Simulation summary

At the rev-vdW-DF2 level, SiH2I on the Co/Si-terminated (100) surface of CoSi at an initial CH2CHCH2 coverage of 3.4 nm⁻² (1.17 nm² cell) (remark: the layer rearranges into a higher form than its reference, and a lower one may exist) shows a sum of net atomic Bader charges over the adsorbate of 0.01 e, an adsorption-induced work function change of 0.15 eV and a highest harmonic vibrational frequency of the adsorbate of 2158 cm-1.

According to LAK ΔSCF on r2SCAN geometries, a Ga atom (neighbours O at 1.82, 1.90 and 1.93 Å; H at 1.54 Å; nearest metal Zn at 3.05 Å; 1.54 Å from the defect) at an O vacancy with one H 2.8 Å away (charge -1; as H on metal; the missing O was bonded to 3 Ga; the metals nearest to the vacant site are Ga at 1.5 Å, Ga at 1.6 Å, Ga at 2.3 Å, Ga at 2.9 Å and Ga at 3.1 Å) in amorphous ternary oxide containing gallium and zinc in a mole ratio of 5 to 1 (remark: not checked against measurements; a learned potential made the glass; metals trap two of the electrons; without the cell's charged background, about 0.2 eV higher per unit of positive charge) has a Ga 2p binding energy relative to the average for gallium in the defect-free film of -0.74 eV.

According to HSE06-D3(BJ)//r2SCAN+rVV10, the etch step (*N)(*O)2SiF + HF(g) + H2O(g) → (*N)(*O)SiF2 + *OH + H2O(g) (HF breaking the Si-O back bond, with H2O as the proton's relay) on amorphous Si2N2O with 1.7 NH2, 3.4 OH and 3.4 NH per nm² (at the Si that starts bonded to F at 1.59, O at 1.62, O at 1.62 and N at 1.70 Å, whose 1.62 Å bond breaks, 1.18 nm² cell) (remark: not checked against measurements; one patch of a glass that a learned potential made; one site of one small amorphous model; the surface is metastable, as it has a lower form) has a simultaneous adsorption energy of both reactant molecules (below zero when bound) of -1.44 eV and a ΔE_rxn (separated reactants → separated products, best site found) of -0.35 eV.

At the harmonic transition-state theory on RPBE//rev-vdW-DF2 level, the surface reaction CH3CH(CH3)OH* → CH3CH(CH2)OH* + H* over Ru(0001) in the presence of 2.5 adsorbed acac groups per nm² (1.59 nm² cell, acac: acetylacetonate) (remark: any barrier to entering the layer is left out; may be too fast, as any rise to the separated fragments isn't counted) shows a log10(sr) at 300 °C, with sr the reactive sticking coefficient without blocking by the layer of -15.4.

At the PBEsol + non-self-consistent spin-orbit coupling on rescaled r2SCAN geometries level, a freestanding 1.09 nm (110) film of Ru2Al3 (space group I4/mmm, No. 139) (5 atomic layers, 300 K, current along [1-1-1]) (remark: not checked against measurements) shows a ballistic conductance normalised to width of 5.19 G₀/nm, a ballistic electrical conductance divided by cross-section area of 0.370 ×10¹⁵ S/m², a ballistic conductance per area normalized to the bulk value of 1.16 and a relative conductivity σ/σ_bulk (constant-τ approximation, same τ for both) of 0.789.

At the PBEsol with a finer k-mesh on r2SCAN+rVV10 geometries level, a capacitor stack at 0 V (film: wurtzite AlN (0001), both electrodes: Ru (0001)) (8 cation planes thick, hcp Ru strained to fit the film, abrupt single-domain model, with 1 N added for each outermost cation at its top interface, polarized away from the top interface) (remark: the same calculation in HSE06 missed its lab check) shows an n-type SBH (polarization away from the interface) of 2.76 eV, a φBn at the interface where P points from the film into the electrode of 2.68 eV, a hole injection barrier at the electrode from which the polarization points away of 1.46 eV and a depth of the valence-band maximum below the electrode Fermi level (P toward the interface) of 1.54 eV.

At the HSE06 ΔSCF on r2SCAN+rVV10 geometries level, an O atom (in CH4GaO; bonded to H and Ga; accepting an H bond from O) of the adsorbed product of the step O-GaMe2* + H2O → O-GaMe(OH)* + CH4 (earlier: GaMe3 binds at O-H and loses Me as CH4) on hydroxyl-terminated bixbyite In2O3(111) with 3.4 bridging OH groups per square nanometer (coverage 0.56 per nm²) (remark: not checked against measurements; the product may have lower forms) shows an O 1s binding energy shift relative to O bonded to 2 H in gas-phase H2O of -3.86 eV.

At the RPBE on r2SCAN geometries level, Os on the Si site (OsSi) in WSi2 (space group I4/mmm, No. 139) (remark: not checked against measurements; may not be converged with the cell's size) shows a defect formation energy of dissolved Os, chemical potentials fixed by bulk Os and bulk Si of 3.43 eV.